DFT results

Q: What does PBEsol give for a (010) slab of Ba₂SrSi₆ (space group No. 12) (thickness t = 4.0 Å)?
A: The mean nearest-neighbor separation is 2.680 Å, the extent of the slab's atomic coordinates along the surface normal is 2.579 Å and the closest atom–atom distance is 2.282 Å.

Task: estimate the r²SCAN result for a (110) slab of HfSi₂C₃ (space group No. 36) (thickness t = 14.9 Å).
Answer: specific surface energy 2.27 J/m^2

Q: What does PBE give for a 2D sheet of As₂S₃?
A: The ionization potential (IP) is 5.76 eV.

Task: estimate the PBEsol+D3(BJ) result for V(In)⁰ in In₂GaAlO₆ (space group No. 187) (30 atoms per supercell).
Answer: calculated largest Eg near the Fermi energy 1.832 eV and calculated electronic gap between occupied and empty levels 0.021 eV

Q: What does PBE+D3(BJ) give for In₂Ga₂Se₃Te (space group No. 156)?
A: The heat of formation is -0.41 eV atom⁻¹.

Task: estimate the PBEsol result for Ga2AlBAs4 (space group P3m1).
Answer: atomic volume 20.4 Å3/atom

Task: estimate the LDA result for Nb substituting for Ti in ZrTiNO (space group R3m) (25% Nb).
Answer: density of states N(E) averaged over approximately EF ± 0.4 eV 0.421 states/eV per atom

Task: estimate the PBE result for V(Mg)⁰ (site 1 of 3) in Mg₃Zn₄O₇ (space group No. 160) (42 atoms per supercell).
Answer: mean outward NN displacement Δr around the defect 0.287 Å and maximum host-atom displacement 0.311 Å